DFT results

| Formula | System | Theory | Remark | ¹¹⁵In quadrupolar coupling constant C_Q [MHz] |
|---|---|---|---|---|
| amorphous InGaZnO4 of low density (4.75 g/cm³) | In atom (bonded to 5 O at 2.06 to 2.23 Å), defect-free, quenched sample 3 | r2SCAN with semicore states | such values missed their lab check, which had only other elements; a learned potential made the glass | -182 |